| crystal | symmetry | functional | result |
|---|---|---|---|
| cubic La3Sb | Pm-3m | N12 | density of states within about 0.4 eV of the Fermi level 1.461 states/eV per atom |
| tetragonal Cu2LuO4 | I4_1/a | r2SCAN meta-GGA | volume 10.6 Å³ per atom |